{"formula": "Mn2Ir", "sg": "I4/mmm", "xc": "DFT-r2SCAN", "mean surface energy of the equilibrium shape [J/m²]": 2.20, "share of the equilibrium shape on its main form of face [%]": 39, "flatness of the equilibrium shape": 1.05, "elongation of the equilibrium shape": 1, "sphericity of the equilibrium shape": 0.93, "formation energy of a 5 nm particle [eV per atom]": -0.138}